DFT results

Au3Ag3Sn2 [Amm2], -3.6% biaxial strain in the (001) plane by DFT-LDA (remark: doubtful) -> E(ε) − E(0) 14.70 meV per atom
NiCoSi₄ [#12], shear strain of +2.25% between the [010] and [001] directions by PET-MAD-S 1.6 (machine-learned potential) -> E(ε) − E(0) 1.738 meV per atom, shear stress 1.956 GPa
vacancy-ordered double perovskite Cs₂TeCl₆, biaxially strained by +2% in the (001) plane by r2SCAN meta-GGA -> E(ε) − E(0) 1.461 meV per atom, mean in-plane stress σ∥ (positive = tensile) 0.335 GPa
Si2GeSn [P3m1], +1.6% uniaxial strain along [11-20] by GFN1-xTB (tight binding) -> E(ε) − E(0) 1.355 meV per atom, uniaxial normal stress (compression negative) 1.115 GPa
Ce2BiO2 [I4/mmm], -3% biaxial strain in the (100) plane by PET-OMat-S (machine-learned potential) -> E(ε) − E(0) 15.53 meV per atom, mean in-plane stress σ∥ (positive = tensile) -4.320 GPa
MnFeB8 [P2/m], -2% uniaxial strain along [001] by PET-OMat-S (machine-learned potential) -> E(ε) − E(0) 6.802 meV per atom, uniaxial normal stress (compression negative) -15.70 GPa
GeSi₂O₆ [#21], (010) in-plane biaxial strain of +3%, no out-of-plane cell relaxation by DFT (PBEsol) -> E(ε) − E(0) 21.78 meV per atom, mean in-plane stress σ∥ (positive = tensile) 7.954 GPa
Bi₂Te₃, freestanding sheet, in-plane εxx = εyy = +1% by PBE+D3 -> E(ε) − E(0) 1.517 meV per atom, mean in-plane 2D stress (positive = tensile) 0.711 N/m
Al₄CuTi [#38], biaxially strained by +0.5% in the (001) plane by EAM (force field) -> E(ε) − E(0) 0.241 meV per atom, mean in-plane stress σ∥ (positive = tensile) 0.465 GPa
hexagonal La2O3 [P-3m1], -0.8% biaxial strain in the (0001) plane by PET-OMat-S+D3(BJ) (machine-learned potential) -> E(ε) − E(0) 1.580 meV per atom, mean in-plane stress σ∥ (positive = tensile) -1.898 GPa
HfGeTe4 [Cmc21], +1.5% biaxial strain in the (010) plane, other dimensions held by PBE+D3(BJ) -> E(ε) − E(0) 3.352 meV per atom, mean in-plane stress σ∥ (positive = tensile) 1.435 GPa
hcp Au [P63/mmc], -0.8% biaxial strain in the (11-20) plane by EAM (force field) -> E(ε) − E(0) 0.920 meV per atom, mean in-plane stress σ∥ (positive = tensile) -1.007 GPa
cubic TiSrO₃ [#221], biaxially strained by +1.5% in the (001) plane by DFT (PBE) -> E(ε) − E(0) 5.406 meV per atom, mean in-plane stress σ∥ (positive = tensile) 4.845 GPa
Sn₂GeSeTe₂ [#164], biaxially strained by -1.5% in the (101̄0) plane by SCAN -> E(ε) − E(0) 3.900 meV per atom, mean in-plane stress σ∥ (positive = tensile) -1.457 GPa
LiCl [#186], [0001] axis strained uniaxially by -0.8% by RPBE -> E(ε) − E(0) 0.102 meV per atom, uniaxial normal stress (compression negative) -0.180 GPa
AlInScN₃ [#156], biaxially strained by -2.25% in the (101̄0) plane by DFT-LDA (remark: doubtful) -> E(ε) − E(0) 16.60 meV per atom